| crystal | space group | case | theory | remark | result |
|---|---|---|---|---|---|
| rhombohedral BiLa3S6 | No. 148 | - | r²SCAN | - | lattice thermal conductivity in its best direction at 300 K by the Boltzmann equation in r2SCAN 2.69 W/(m K) |
| (110)-oriented cubic strontium zirconium oxide surface | No. 221 | - | r²SCAN | - | ionization energy 6.02 eV |
| UHfNb2C4 | R3m | - | r²SCAN | - | width of the hyperbolic range of photon energy 0.00 eV; least plasma energy over polarisations 3.83 eV; ratio of the second-greatest to the greatest of the three principal plasma energies 1; transmittance of daylight through a film 200 nm thick 0.00 %; plasmonic quality −ε1/ε2 at 555 nm 0.00 |
| monoclinic MnSe4Zr2 | No. 12 | - | r²SCAN | without scattering by electrons or spins; metallic, and in good metals electrons carry most of the heat; the lattice part leaves out scattering by electrons, so may be too high | lattice thermal conductivity along a at 300 K by the Boltzmann equation in r2SCAN 2.32 W/(m K); lattice thermal conductivity along b at 300 K by the Boltzmann equation in r2SCAN 3.58 W/(m K); lattice thermal conductivity along c at 300 K by the Boltzmann equation in r2SCAN 2.45 W/(m K); mean lattice thermal conductivity with one isotope of each element at 300 K by the Boltzmann equation in r2SCAN 2.79 W/(m K); lattice thermal conductivity in its best direction at 300 K by the Boltzmann equation in r2SCAN 3.58 W/(m K) |
| InSb3Se6 | P21/m | - | r²SCAN+rVV10 | - | formation energy -0.38 eV per atom |
| MgCoNi | Imma | - | revTPSS | - | density 6.09 g/cm³; states at Fermi level 0.78 per eV per atom |
| tetragonal B2GeMn5 | No. 140 | - | r²SCAN, with independent particles | - | film's extinction coefficient k at 248 nm 2.29; film's refractive index n at 248 nm 2.16 |
| monoclinic Mo2O6Sc | No. 4 | - | Boltzmann equation in the hybrid HSE06 | without scattering by spins | ratio of the best direction's lattice thermal conductivity to the worst's at 300 K by the Boltzmann equation in HSE06 1.23; lattice thermal conductivity in its worst direction at 300 K by the Boltzmann equation in HSE06 8.69 W/(m K); mean lattice thermal conductivity at 300 K by the Boltzmann equation in HSE06 9.61 W/(m K) |
| (001)-oriented monoclinic GeN4SiZn2 surface | No. 4 | - | r²SCAN | - | surface energy 2.00 J/m² |
| hexagonal Ga2Lu3Mn3Si | No. 189 | - | r²SCAN | - | density 8.44 g/cm³; energy above competing phases 14 meV/atom; cohesive energy 4.20 eV/atom; states at Fermi level 0.42 per eV per atom |
| tetragonal silver tetrachloroaluminate (AgAlCl4) | No. 82 | - | r²SCAN+rVV10 | - | formation energy -1.45 eV per atom |
| tetragonal Ca5Ge3 | No. 140 | wavelength: 190, thickness: 10 | r²SCAN | - | reflectance at 190 nm 39 %; plasmonic quality −ε1/ε2 at 190 nm 0.43; lightness L* 76; redness a* -8; yellowness b* -3; chroma C* 9 |
| (10-2)-oriented monoclinic InO9Ta3 surface | No. 11 | - | r²SCAN+rVV10 | - | ionization energy 7.34 eV |
| rhombohedral F6NiTi | No. 148 | - | r²SCAN | - | volume 12.5 Å³ per atom |
| pseudobrookite-type Ga2O5Ti | - | - | r²SCAN | - | density 5.00 g/cm³; energy above competing phases 43 meV/atom; cohesive energy 5.58 eV/atom |
| cubic Fe13Ge3 | No. 221 | - | OFR2 | - | volume 11.4 Å³ per atom |
| orthorhombic Ca2InN4Sb | No. 31 | - | r²SCAN | - | volume 16.6 Å³ per atom |
| tetragonal Au4BiMg5 | No. 123 | - | GGA-PBEsol | - | shear modulus 19 GPa; Young's modulus 52 GPa |
| tetragonal HgMg2Se4Zn | No. 121 | - | r²SCAN+rVV10 | - | shear modulus 18 GPa; Young's modulus 49 GPa |
| Y4O | C2/c | - | r²SCAN | - | volume 29.1 Å³ per atom |
| hexagonal AlSb3Zr5 | No. 193 | - | r²SCAN | - | formation energy -0.80 eV per atom |
| monoclinic Ca2Ge3O8 | No. 12 | - | a fit to the RPA's screening (on r²SCAN's bands) | - | inverse range of the screening 1.44 Å⁻¹ |
| monoclinic BiCaLaO6Sr | No. 4 | - | r²SCAN+rVV10 | - | bulk modulus 123 GPa |
| monoclinic SSc4Te5 | No. 12 | temperature: 300 | HSE | without scattering by electrons; metallic, and in good metals electrons carry most of the heat; the lattice part leaves out scattering by electrons, so may be too high | lattice thermal conductivity in its best direction at 300 K by the Boltzmann equation in HSE06 2.05 W/(m K); mean lattice thermal conductivity with one isotope of each element at 300 K by the Boltzmann equation in HSE06 1.48 W/(m K); lattice thermal conductivity along a at 300 K by the Boltzmann equation in HSE06 1.34 W/(m K); lattice thermal conductivity along b at 300 K by the Boltzmann equation in HSE06 2.05 W/(m K); lattice thermal conductivity along c at 300 K by the Boltzmann equation in HSE06 1.02 W/(m K) |